First-principles data

triclinic C10H14O4Pt [P-1], pressurized to 1.5 GPa / r²SCAN+rVV10 / calculated energy band gap 2.47 eV
rhombohedral HfInTe2 [R-3m] / DFT (PBEsol) / calculated energy band gap 0.00 eV
tetragonal InSe [I4/mmm] / hybrid DFT (HSE06) / calculated energy band gap 0.00 eV; vs observed: InSe (phase not stated): band gap 1.19 eV (single crystal, 293 K)
tetragonal AgCuHgSiS4 [I-4] / DFT (LDA) / calculated energy band gap 0.23 eV